[rev-vdW-DF2] step Si2H6* + F* → SiH3SiH2* + HF* on Ru(0001) with a preadsorbed F coverage of 11.8 nm⁻², 1.02 nm² cell (remark: this method missed its lab check on clean surfaces' barriers; it may split as it lands; only an estimate, as no saddle converged): ΔE‡ from the separately adsorbed reactants = 0.90 eV
[r2SCAN+rVV10//rev-vdW-DF2] cleavage reaction N2H4(a) → 2 NH2(a) on the C6H6-covered Mo(110) facet (1.1 C6H6 per square nanometre), 1.75 nm² cell (remark: the same calculation in rev-vdW-DF2 missed its lab check on clean surfaces' barriers): transition-state energy relative to the adsorbed reactant = 0.52 eV, reverse activation barrier from the separately adsorbed products = 3.41 eV
[r2SCAN+rVV10] uncovered (111) face of iridium, band of the antisymmetric deformation of CH3 bonded to Ir (mixed with the antisymmetric deformation of CH3 bonded to Ga; 2 modes per cell) at the reacting site after the step GaMe3 → GaMe2* + Me*, 1.0 nm² cell (remark: such values missed their lab check in r2SCAN+rVV10; the product may have lower forms): lowest harmonic normal-mode frequency within the band = 1427 1/cm, maximum harmonic wavenumber among the band's modes = 1436 1/cm
[DFT-HSE06] unsaturated bond on a Ge atom bonded to three other Ge atoms, close to the interface of HfO2 on Ge(001), 0.6 Å into the Ge from interface 1, the upper (001) face of Ge against HfO2, total charge +1, reaction: Ge-H → bare Ge + H in a nearby bond (remark: one path at one site in one model; an end point may not be fully relaxed; may include a change elsewhere in the stack; not checked against measurements): product-state energy relative to the isolated neutral passivated site and a hole at the top of the Ge valence band = 1.41 eV
[r2SCAN + T-matrix and Boltzmann transport] 3C-SiC in F-43m, Mn on Si's site, neutral, 3 unpaired electrons (remark: this method missed its lab check; leaves out scattering by the defect's spin or reorientation; rough, as its electronic state depends on the k-points; rough, as an atom is too loosely held to be harmonic; sensitive to a small gap between the defect's levels): κ_lat(300 K) at a defect concentration of 1×10¹⁷ cm⁻³ = 462 W/(m·K), phonon thermal conductivity at 300 K and a defect density of 1 × 10¹⁸ cm⁻³ = 381 W/(m·K), κ_lat(300 K) at a defect concentration of 1×10¹⁹ cm⁻³ = 234 W/(m·K), κ_ph (T = 300 K, N_def = 1 × 10²⁰ cm⁻³) = 78.9 W/(m·K), lattice part of the thermal conductivity at 300 K with 1 × 10²¹ defects per cm³ = 13.8 W/(m·K)
[optB88-vdW//rev-vdW-DF2] the reaction NH3* + Cl* → NH2* + HCl* on Al/Cu-terminated η2-CuAl(001) (axes b < c < a) (remark: the same calculation in rev-vdW-DF2 missed its lab check; a lower minimum lies just before the saddle): ΔE‡ from the separately adsorbed reactants = 1.76 eV
[DD-r2SCAN] alpha-Al2O3, Zr-on-Al substitution next to a Zr-on-Al substitution, in its lowest form at each charge (remark: the spin is unsure; not checked against measurements): (+1/0) thermodynamic transition level above the valence band edge = 6.76 eV, pressure coefficient of ε(+1/0) − E_V = 6 meV/GPa, linear pressure coefficient of E_CBM − ε(+1/0) = 44 meV/GPa
[DFT-PBEsol] NiAl in Pm-3m, O atom adsorption on the (110) surface, unreconstructed, with the step along [1-11], on the vicinal (5 4 -1) surface with terraces 10.5 Å wide, one O per 9.9 Å of step, with O at the step, bonded to 1 Al of the terrace, 1 Ni of the step's edge and 1 Ni of the terrace: height h above the ideal (unrelaxed) step edge = 1.09 Å, lateral offset from the unrelaxed step edge toward the lower terrace = -1.65 Å, nearest O–Al separation = 1.76 Å
[rev-vdW-DF2] reaction Al(CH3)F* → AlF* + CH3* on Al-terminated D0₂₃-ZrAl3(110) (remark: this method missed its lab check; the top lies below the separated reactants or products): transition-state energy relative to the adsorbed reactant = 0.52 eV
[r2SCAN+rVV10] delta-ZnCl2 (100), reaction ZnI* + Cl* + HI(g) → ZnI2* + HCl(g) at a top Zn atom (originally bonded to 4 Cl), 1.82 nm² cell (remark: not checked against measurements): ΔE of ligand uptake = -0.17 eV
[HSE06 (partly with r2SCAN force constants) + T-matrix and Boltzmann transport] diamond cubic Si in Fd-3m, substitutional Mo, charge -1, 1 unpaired electron, no free-carrier scattering, 1e20 defects/cm³ (remark: the same calculation in r2SCAN missed its lab check on dopants that give free carriers; leaves out scattering by the defect's spin or reorientation; from a small supercell, whose images affect the defect strongly; the force constants are rough): k_L (T = 300 K, boundary scattering length 20 nm) = 13.0 W/(m·K), k_L (T = 300 K, boundary scattering length 100 nm) = 24.4 W/(m·K), k_L (T = 300 K, boundary scattering length 1000 nm) = 37.8 W/(m·K)
[DFT-HSE06] m-HfO2, interstitial Cu next to a Sc-on-Hf substitution, charge -1, spin 1/2, about C1 symmetry, nucleus: Sc with 7 O at 2.11 to 2.31 Å and 1 Cu at 2.58 Å, part of the defect, 2.58 Å from the atom with the most spin (remark: transition-metal guests' couplings missed their lab check; this charge is never the stable one): smallest-magnitude principal value of the ⁴⁵Sc hyperfine tensor = -1.29 MHz, ⁴⁵Sc A-tensor principal component of intermediate magnitude = -2.28 MHz, largest-magnitude principal value of the ⁴⁵Sc hyperfine tensor = -2.56 MHz, core-polarisation contribution to A_iso(⁴⁵Sc) = -0.87 MHz
[PBEsol on r2SCAN geometries] RhAl in Pm-3m, Co-on-Rh substitution, rich limits set by the pure elements or spontaneous vacancies, ignoring other compounds (remark: not checked against measurements): heat of solution of bulk cobalt at the Rh-rich limit = 1.11 eV, heat of solution of bulk cobalt at the Al-rich limit = -0.82 eV
[r2SCAN+rVV10] pristine β-Si3N4(0001), etch step PF3(g) → F (on 1 Si) + PF2 (on 1 N and 1 Si) (PF3 breaking its P-F bond), 1.50 nm² cell (remark: not checked against measurements; the adsorbed state is a chemically bound adduct; the path starts from an adduct; the surface is metastable, as it has a lower form): E_ads of the reactant (negative if bound) = -1.74 eV
[r2SCAN on HSE06 geometries] zinc-blende GaP, Hg-on-Ga substitution, charge 0, spin 1/2, about Cs symmetry, nucleus: P with 3 Ga at 2.33 to 2.34 Å and 1 Hg at 2.54 Å, with the most spin (remark: probably depends on the cell's size; sensitive to the k-mesh; the isotropic part lacks core polarization): ³¹P isotropic hyperfine interaction a_iso = 79.1 MHz, ³¹P anisotropic hyperfine coupling constant b (A∥ = a + 2b) = 59.4 MHz
[r2SCAN+rVV10 with HSE06 band edges] orthorhombic Sb2Se3 in Pnma, Ge-on-Se substitution, on the 4c site with 3 Sb neighbours at a mean 2.87 Å, with the pure elements as reservoirs (remark: not checked against measurements): formation energy for E_F in the middle of the band gap = 1.59 eV, thermodynamically stable charge state at E_F = E_VBM + E_g/2 = 0.00 e